With r2SCAN meta-GGA, we obtain for Rh2ZrGa (Fm-3m) a m(Rh) of 0.14 Bohr magnetons.
With r2SCAN meta-GGA, we obtain for the Sc-Pd-Pt compound Sc4Pd3Pt (R-3m, rhombohedral) a mean Sc Bader volume of 10.7 Å^3, a mean Pd Bader volume of 24.1 Å^3 and a mean Pt Bader volume of 27.4 Å^3.